First-principles data

When AlMo2V [P4_2/mmc] is calculated with r2SCAN meta-GGA, the ε″ (interband, 3 eV) is 23 and the ε″ (interband, 5 eV) is 11. We ran r²SCAN+U shifted to the HSE06 gap on Sn2MnO6 [P4_2/mnm] and found that its refractive index at 589 nm (E ⊥ c) is 2.26 and its refractive index along the c axis at 589 nm is 2.39. When AlMnV2 [Immm] is calculated with r2SCAN meta-GGA, the slope of ln(magnetic moment) vs. ln(volume) is 2.65 and the inverse volume compressibility is 95.1 GPa. When In5Pd6Mn [Cmmm] is calculated with r2SCAN meta-GGA, the atomic volume is 17.1 Å³ per atom. We ran r2SCAN meta-GGA on NbAcSr2O6 [P2_1/c] and found that its 2p orbital population per O atom (occupied states) is 5.0 and its centre of gravity of the occupied O 2p states with respect to the top of the valence band is -1.61 eV. When Hf2YbH7 [I4mm] is calculated with r2SCAN meta-GGA, the ε″ (interband, 3 eV) is 8.3 and the ε″ (interband, 5 eV) is 4.7. We ran r²SCAN+rVV10 on Bi2InZr [P4/mmm] and found that its small-sphere absorption in water over the 400–700 nm range is 16 μm²/μm³ and its small-sphere absorption in water over the 700–1350 nm range is 3.9 μm²/μm³. We ran r²SCAN+rVV10 on C7H9AuN4S2 [P-1] and found that its distance to the convex hull is 226 meV/atom, its energy of cohesion is 4.52 eV per atom, its density ρ is 2.50 g/cm3 and its ΔEf with SOC is 0.011 eV per atom. When SrAu12 [I4/mmm] is calculated with r2SCAN meta-GGA, the N(EF) with SOC is 0.24 per eV per atom. When MgNiTe2O6 [C2/c] is calculated with r²SCAN+U shifted to the HSE06 gap, the index of refraction along b at a wavelength of 589 nm is 2.17, the refractive index (589 nm, 18° from c) is 2.20 and the refractive index n at 14° from [100] (λ = 589 nm) is 2.31. When MgHfRh4Zn2 [P4/mmm] is calculated with r2SCAN meta-GGA, the elastic stiffness constant C11 is 292 GPa, the elastic stiffness constant C12 is 103 GPa, the elastic stiffness constant C13 is 138 GPa, the elastic stiffness constant C33 is 253 GPa, the elastic stiffness constant C44 is 95.0 GPa and the elastic stiffness constant C66 is 61.9 GPa. When CuBiKCl6 [C2] is calculated with r²SCAN+U+rVV10, the formation energy is -1.24 eV per atom. When Sn5Mg4 [I4/mmm] is calculated with r2SCAN meta-GGA, the 5s orbital population per Sn atom (occupied states) is 1.7, the tin 5s band centre (filled states only, Fermi level at zero) is -6.89 eV, the 5p orbital population per Sn atom (occupied states) is 2.9 and the tin 5p band centre (filled states only, Fermi level at zero) is -3.26 eV. We ran r2SCAN meta-GGA on RhV3 [Cmcm] and found that its ε′(633 nm) is -9.8 and its imaginary permittivity ε″ at 633 nm is 32. We ran r²SCAN+rVV10 shifted to the HSE06 gap on C12H13CdNO6S2 [P2_1] and found that its refractive index in the long-wavelength limit is 1.72, its optical permittivity ε_opt is 2.96, its n at 589 nm is 1.75, its optical anisotropy Δn in the long-wavelength limit is 0.134, its birefringence at 589 nm is 0.153 and its Abbe number Vd is 33. When Pd4Se [P-421c] is calculated with r2SCAN meta-GGA, the ε″ (interband, 3 eV) is 12 and the ε″ (interband, 5 eV) is 6.9.